Calculated properties

a-InGaZnO<sub>4</sub> at a low density of 5.24 g/cm³, O atom (bonded to 3 In; 3.35 Å from the defect) at interstitial H (charge +1; as a hydroxyl; nearest metals In at 2.6 Å, In at 2.6 Å, In at 2.9 Å, Ga at 3.1 Å and In at 3.1 Å)
functional: DFT-r2SCAN
remark: such values missed their lab check; a learned potential made the glass
quadrupole coupling C_Q of ¹⁷O: 5.78 MHz
field-gradient asymmetry η: 0.45

BCl<sub>3</sub> adsorbed on Ru(0001) precovered with 1 ML H in fcc hollows, coverage 0.99 per nm², intact
functional: r2SCAN+rVV10
shortest nonbonded distance from adsorbate Cl to surface Ru: 3.92 Å
largest change in B-Cl bond length on adsorption: 0.001 Å

SiO<sub>2</sub> (amorphous, surface OH: 4.1 nm⁻²), band of the bend of OH bonded to Si (mixed with the Si-O stretch of OH bonded to Si; motion of the slab's own bonds; the lower in wavenumber of 2 such; one mode per cell) at the reacting site before the step O-H* + SiCl4 → O-SiCl3* + HCl, 1.5 nm² cell
functional: r2SCAN+rVV10
remark: one small patch, and a learned potential made the glass; less sure, as it couples to atoms that were held
share of the named motion in the band: 62 %

octafluorocyclobutane adsorbed on Si(100)-(2×1), with one OH and one H on each dimer, and every OH on the same side of the row, coverage 0.85 per nm², intact
functional: HSE06-D3//r2SCAN+rVV10
remark: not checked against measurements
adsorption energy (negative if bound): -0.26 eV

a-HfO<sub>2</sub>/a-InGa<sub>3</sub>Zn<sub>2</sub>O<sub>8</sub> interface with a nearby oxygen vacancy, 6.3 Å into the amorphous InGa3Zn2O8 from interface 1, total charge +2, reaction: H in the O vacancy + H on a nearby anion → the vacancy + H2
functional: DFT-r2SCAN
remark: one path at one site in one model; the H2 is bound to the site; a doubtful saddle; the end was held apart, and is no minimum; no saddle lies above both ends; not checked against measurements
reverse barrier: 0.00 eV

gaseous IrCp(CO)2, name: dicarbonyl(cyclopentadienyl)iridium
functional: ωB97X-D3(BJ)
zero-point energy: 2.792 eV

Mo/N-terminated β-Mo<sub>2</sub>N(001) with adsorbed MoO(HCl)(NH<sub>2</sub>)Cl<sub>3</sub>
functional: RPBE//rev-vdW-DF2
remark: the same calculation in rev-vdW-DF2 missed its lab check; some starts fell apart, so it may be short-lived
formation energy (against Mo(s), HCl(g), NH3(g), H2O(g) and H2(g)): -2.44 eV

otherwise hydrogen-terminated 4H-SiC(000-1) surface, reaction SiH2Cl* + H* → SiH2* + HCl(g) (elimination from an adsorbed fragment; the group's Cl leaves with the other site's H, and its Si atom bonds to that site) at two neighbouring top atoms (C-SiH2Cl and C-H), 0.98 nm² cell
functional: r2SCAN+rVV10
remark: not checked against measurements
activation barrier: 2.89 eV
reverse barrier (from the adsorbed products): 0.30 eV

RuCl2(CO)3 adsorbed on Ru/Si-terminated CsCl-type RuSi(110)
functional: RPBE//rev-vdW-DF2
remark: the same calculation in rev-vdW-DF2 missed its lab check on binding energies
harmonic free energy of adsorption at 10 Pa (200 °C): 0.25 eV
harmonic free energy of adsorption at 10 Pa (300 °C): 0.54 eV
harmonic free energy of adsorption at 10 Pa (400 °C): 0.83 eV

monoclinic HfO<sub>2</sub>, nitrogen–vacancy pair moving on the oxygen sublattice, path: the lowest for long-range travel along one line, charge -1
functional: DFT-PBEsol
remark: not checked against measurements
migration barrier: 2.93 eV

clean TiN(100) surface, reaction Ru(PhEt)(Et-chd) → Ru(PhEt)* + Et-chd* (Ru(PhEt)(Et-chd) = (1-ethyl-1,4-cyclohexadiene)(ethylbenzene)ruthenium) at a full inhibitor layer of trimethoxy(propyl)silane (bound by Si(nPr)(OMe)3 → SiC5H13O2* + CH3O*; 1.7 per nm²), less one molecule per cell,, 1.78 nm² cell, gas at 10 Pa
functional: transition-state theory on r2SCAN+rVV10
remark: not checked against measurements; from a constrained structure, not a true saddle; the top may be a constrained point on the way into the layer; with estimated vibrations
Arrhenius activation energy of the reaction from the adsorbed state (250 °C): 1.25 eV
log10 of the prefactor of the reaction from the adsorbed state in s⁻¹ (250 °C): 15.7
log10 of the rate constant of the reaction from the adsorbed state in s⁻¹ (250 °C): 3.7
log10 of the reverse rate constant in s⁻¹ (250 °C): -5.7
log10 of the reaction probability per collision (250 °C): -5.0

the gas-phase dissociative ionization e⁻ + ZrHCl3 → ZrHCl2⁺ + Cl + 2 e⁻
functional: r2SCAN-D4//ωB97X-D3(BJ)
remark: not checked against measurements
thermochemical threshold energy at 0 K: 12.72 eV

HfO<sub>2</sub>:Si (polar orthorhombic, Pca2_1) with Si on 3.12% of cation sites and 1.56% of O sites vacant, the vacancies uncompensated, stress-free, one quasi-random Hf31SiO63 cell, uniform polarization reversal with the polar and spacer layers swapping roles
functional: r2SCAN+rVV10
remark: not checked against measurements
energy of the reversed state relative to the start, with the dopants left in place: 27.6 meV per formula unit
spontaneous polarization (half the charge switched along c): 49.6 μC/cm²

alpha-Al<sub>2</sub>O<sub>3</sub> [R-3c, rhombohedral], molybdenum at the aluminum position (Mo<sub>Al</sub>), neutral, 3 unpaired electrons, 1e20 defects/cm³, averaged over directions
functional: PBEsol (partly with r2SCAN force constants) + T-matrix and Boltzmann transport
remark: the same calculation in r2SCAN missed its lab check; leaves out scattering by the defect's spin or reorientation
lattice thermal conductivity at 300 K (free paths limited by boundaries to 20 nm): 10.8 W/(m K)
lattice thermal conductivity at 300 K (free paths limited by boundaries to 100 nm): 16.6 W/(m K)
lattice thermal conductivity at 300 K (free paths limited by boundaries to 1000 nm): 23.8 W/(m K)

a-InZnO (In:Zn = 1:3), O atom (bonded to 2 In and 2 Zn at 1.93 to 2.31 Å), defect-free, quenched sample 4
functional: r2SCAN with semicore states
remark: such values missed their lab check; a learned potential made the glass
quadrupole coupling C_Q of ¹⁷O: 2.07 MHz

3-layer stack of BN in Ab Ca Ab stacking, sites lettered from the bottom, anions in capitals, doped by two symmetric gates, carriers at 300 K, atoms held fixed
functional: rev-vdW-DF2 with spin-orbit coupling
remark: not checked against measurements
share of the carriers on layer 1 from the bottom with 0.3×10¹³ holes per cm²: 0.14
share of the carriers on layer 2 from the bottom with 0.3×10¹³ holes per cm²: 0.72
share of the carriers on layer 3 from the bottom with 0.3×10¹³ holes per cm²: 0.14

loss of one O atom from adsorbed MoOCl<sub>4</sub> to the Mo(110) surface, leaving MoCl<sub>4</sub>* and O*, at a hydrogen precoverage of 5.3 atoms per nm², 1.12 nm² cell
functional: optB88-vdW//rev-vdW-DF2
remark: the same calculation in rev-vdW-DF2 missed its lab check on clean surfaces' barriers; the saddle has no imaginary mode on a rigid slab; the top lies below the separated reactants or products
energy of the transition state relative to the gas-phase reactant: -5.79 eV
energy of the transition state less that on the clean surface, both relative to the gas: 0.07 eV

amorphous indium gallium zinc oxide with an atomic ratio of In:Ga:Zn = 1:1:2, Ga atom (neighbours O at 1.83, 1.84 and 1.92 Å; H at 1.60 Å; nearest metal Ga at 2.97 Å; 1.6 Å from the defect) at an O vacancy holding one H (charge +1; as H on metal; the missing O was bonded to 1 In, 1 Ga and 1 Zn; nearest metals Ga at 1.6 Å, In at 2.1 Å, Zn at 2.4 Å, Zn at 3.2 Å and Zn at 3.3 Å)
functional: LAK on r2SCAN geometries
remark: such values missed their lab check; a learned potential made the glass
quadrupole coupling C_Q of ⁷¹Ga: 18.1 MHz
field-gradient asymmetry η: 0.57

wurtzite-type AlN with lanthanum substituted on 8.33% of the cation sites, (0001) film at -3% biaxial strain, one quasi-random Al44La4N48 cell
functional: HSE06 on r2SCAN+rVV10 geometries
remark: this method missed its lab check
calculated band gap (counting any defect levels): 4.30 eV

2nd TS for Si-O cleavage with HF<sub>2</sub>⁻(aq) as the etching species and the Si(OH)F<sub>2</sub>-OSiH<sub>3</sub> cluster standing in for SiO<sub>2</sub>, 6 further explicit waters, etchant at 1 mol/L, associative path; at this point: Si-F forms and H transfer
functional: ωB97M-V/SMD//B3LYP-D4
Si-O Wiberg bond order (bond to the leaving group): 0.64
intrinsic atomic orbital charge on the central Si: 1.97 e
intrinsic atomic orbital charge on the leaving O: -1.04 e
Si-F Wiberg bond order (forming bond): 0.12

hydroxylated m-ZrO<sub>2</sub>(-111) with 4.5 × 10¹⁴ bridging OH/cm², reaction [C6H5N]H* + Hf(NMe2)4 → [C6H5N]Hf(NMe2)3* + HNMe2 (Hf(NMe2)4 = tetrakis(dimethylamido)hafnium) at a full inhibitor layer of aniline (bound by aniline + OH* → C6H6N* + H2O; 2.3 per nm²), less one molecule per cell,, 1.33 nm² cell, gas at 10 Pa
functional: transition-state theory on rev-vdW-DF2//r2SCAN+rVV10
remark: not checked against measurements; from a constrained structure, not a true saddle; the top may be a constrained point on the way into the layer; with estimated vibrations
log10 of the rate constant of the reaction from the adsorbed state in s⁻¹ (250 °C): 4.9

Al(C<sub>2</sub>H<sub>5</sub>)<sub>2</sub>Cl* → Al(C<sub>2</sub>H<sub>5</sub>)Cl* + C<sub>2</sub>H<sub>5</sub>* on Al-terminated θ-CuAl<sub>2</sub>(001)
functional: harmonic transition-state theory on RPBE//rev-vdW-DF2
log10 of the forward rate constant in s⁻¹ (200 °C): 6.4
log10 of the forward rate constant in s⁻¹ (300 °C): 7.3
log10 of the forward rate constant in s⁻¹ (400 °C): 7.9
log10 of the backward rate constant in s⁻¹ (300 °C, per site at unit coverages): 5.1
log10 of the reaction probability per collision from the gas (300 °C): -6.3

gaseous TiH2F, name: fluorodihydridotitanium
functional: ωB97M-V//ωB97X-D3(BJ)
remark: an electronic state is unsure
change in the cation's energy on relaxing from the neutral's geometry (the cation is rearranged): -1.78 eV
change in the anion's energy on relaxing from the neutral's geometry: -0.21 eV

InAl<sub>7</sub>N<sub>8</sub> [Cm, monoclinic], hydrogen interstitial defect (H<sub>i</sub>), an ordered alloy
functional: DFT-HSE06
remark: a lower state may be missing
highest stable charge: 1 e
lowest stable charge: -1 e

β-Si<sub>3</sub>N<sub>4</sub> [P6<sub>3</sub>/m, hexagonal], gallium at the silicon position (Ga<sub>Si</sub>), charge -1
functional: DFT-PBEsol
remark: its small supercell probably lowers the symmetry
distance from Ga to N (the 3 nearest N): 1.87 Å
stretching force constant between Ga and N (the 3 nearest N): 12.2 eV/Å²
distance from Ga to N (the 4th nearest N): 1.88 Å
stretching force constant between Ga and N (the 4th nearest N): 11.4 eV/Å²

C [Fd-3m, cubic], silicon interstitial defect (Si<sub>i</sub>)
functional: r2SCAN with HSE06 band edges
remark: a lower state may be missing; not converged with the cell's size; such peaks were too low in GaN
emission peak if radiative (hole capture at charge -1): 2.61 eV

clean (111) facet of Cu, reaction Hf(NMe2)4 → C8H23HfN4* + H* (by C-H scission; Hf(NMe2)4 = tetrakis(dimethylamido)hafnium) at a full inhibitor layer of butyl(dimethylamino)dimethylsilane (bound by SiMe2(nBu)(NMe2) → SiC8H20N* + ½ H2; 1.3 per nm²), less one molecule per cell,, 1.48 nm² cell, gas at 10 Pa
functional: transition-state theory on rev-vdW-DF2//r2SCAN+rVV10
remark: not checked against measurements; assumes that the H is carried off; no path to this product was searched; with estimated vibrations
log10 of the net rate per site in s⁻¹, ignoring competing reactions (150 °C): -3.5
log10 of the net rate per site in s⁻¹, ignoring competing reactions (250 °C): -3.9
log10 of the net rate per site in s⁻¹, ignoring competing reactions (350 °C): -4.1

amorphous Al<sub>2</sub>O<sub>3</sub> film with TaN(001) top and bottom electrodes and 4.8 × 10¹⁴ cm⁻² of extra oxygen, Al atom (bonded to 5 O at 1.80 to 2.06 Å and 1 N at 1.99 Å; 2.1 Å into the amorphous Al2O3 from the electrode's outer plane) in a stack
functional: LAK ΔSCF on r2SCAN geometries
remark: atoms' shifts narrowly missed their lab check; one small model of the interface; the stack has a lower, rebuilt form; the shift's zero is unsure by a few tenths of an eV; the frozen core made Al's shifts 12% off in test molecules
core-level Al 2p binding-energy shift (relative to the mean line 3 to 5.5 Å from the metal in the amorphous Al2O3): -0.33 eV

vacancy-compensated Gd-doped Hf<sub>0.5</sub>Zr<sub>0.5</sub>O<sub>2</sub> (monoclinic, P21/c) with 6.25% Gd on cation sites and 1.56% vacancies on O sites, clamped to the polar phase's (001) plane at +3% biaxial strain, in its own lowest orientation, one quasi-random Hf15Zr15Gd2O63 cell
functional: HSE06 on r2SCAN+rVV10 geometries
remark: not checked against measurements
energy relative to the polar Pca21 film: -113.3 meV per formula unit

gas-phase negative ion formation via e⁻ + GeFBr → GeF⁻ + Br
functional: ωB97M-V//ωB97X-D3(BJ)
remark: not checked against measurements
thermochemical threshold energy at 0 K: 2.62 eV

VSi<sub>2</sub> [P6<sub>2</sub>22, hexagonal], vanadium interstitial, in an open site, not as a dumbbell, lowest such form found
functional: DFT-r2SCAN
relaxation volume (162-site supercell): 21.1 Å³
Bader charge of the interstitial V atom: 0.08 e

wurtzite InN [P6<sub>3</sub>mc, hexagonal], tungsten at the indium position (W<sub>In</sub>)
functional: r2SCAN with HSE06 band edges + a hydrogenic model with r2SCAN's band mass
remark: an unsure finite-size correction; spin-orbit coupling matters here, and is left out; less sure for a partly filled d or f shell; this method missed its lab check
transition level above valence band (+3/+2): 0.63 eV
transition level below conduction band (+3/+2): 0.05 eV
transition level above valence band (+2/+1): 0.66 eV
transition level below conduction band (+2/+1): 0.02 eV
transition level above valence band (+1/0): 0.67 eV
transition level below conduction band (+1/0): 0.01 eV